Computed values

compound	space group	theory	formation energy [eV/atom]
LiAlSiS4	No. 23	r2SCAN	-1.10
Ba2La2Nd2Mg3HfTa2O18	No. 2	r2SCAN	-3.44
chalcopyrite CuBTe2	-	r2SCAN	0.10
stannite Cu2CdSiTe4	No. 121	r2SCAN+rVV10	-0.20
Ca2HfZrN4 (calcium hafnium zirconium nitride)	No. 119	r2SCAN	-1.69
Ba3Yb2Co2N4	Pccn	r2SCAN	-0.75
Ca3MgNi8O16 (calcium magnesium nickel oxide)	No. 6	r2SCAN	-1.68
Ag2Be17S18 (silver beryllium sulfide)	No. 113	r2SCAN	-1.10
PbSnW2O8 (lead tin tungsten oxide)	No. 5	r2SCAN+rVV10	-2.05
Hf2Al4C5	R-3m	r2SCAN	-0.54
Y-Tc compound YTc2	No. 58	r2SCAN	-0.15
SnGeSeS	No. 160	HSE06+D3	-0.33
Li3ScTiV3Co5Ge5	No. 8	optB86b-vdW	-0.46
Mg2Rh2B	Immm	r2SCAN	-0.58
TcOs2Al3Ge2 (technetium osmium aluminum germanide)	No. 123	r2SCAN	-0.43
Ta3O7F	No. 65	r2SCAN	-3.16